Calculated properties

## monoclinic HfO2, zirconium-vacancy pair (Zr_{Hf}–V_{O}), 3-fold Hf-coordinated O site, mean distance 2.08 Å, total magnetic moment 1 μB for q = +1 and 0 μB for q = 0, metastable configuration for q = 0
DD-r²SCAN results
remark: the host also self-traps holes; such values missed their lab check
vertical emission energy if radiative (hole capture at charge 0): 3.55 eV
vertical photoionization energy (hole release from charge +1): 5.60 eV